First-principles data

Crystal; Symmetry; Case; Method; Mean outward shift of the defect site's first shell of neighbours [Å]; Largest shift of a host atom [Å]
Al₄PAs₂Sb; No. 25; neutral phosphorus-on-aluminum antisite (P(Al)) (next to 2 As, 1 P and 1 Sb), 32-atom host supercell; r2SCAN meta-GGA; 0.059; 0.135
wolfram (W); -; neutral vacancy (V(W)), 32-atom host supercell; r2SCAN meta-GGA; -0.025; 0.027